DFT results

Pb at the bcc Mo Σ5 (210)[001] symmetric tilt GB (substituting on the most open Mo site, one solute atom per 0.89 nm²) was studied in r2SCAN (remark: this method missed its lab check), where its segregation energy ΔE_seg from a bulk Mo substitutional site (negative if bound) equals -1.49 eV.